Calculated properties

Task: estimate the WC result for Ba2PbAs2 [Cmc21].
Answer: calculated smallest direct gap 0.548 eV